{"formula": "clean α-Al2O3(0001) surface", "case": "Ti atom (bonded to 4 F, and to 3 O of the surface) of intact adsorbed TiF4, adsorbate coverage of 0.73 per nm²", "xc": "r2SCAN+rVV10", "remark": "partly dissociated, with a bond stretched by over 18%", "minimum bond distance r_min(Ti–F) [Å]": 1.76, "length of the longest titanium–fluorine bond [Å]": 2.08, "r(Ti_ads–O_surf) [Å]": 2.05, "z − z(top heavy atom of the adsorbate-free surface) [Å]": 1.4}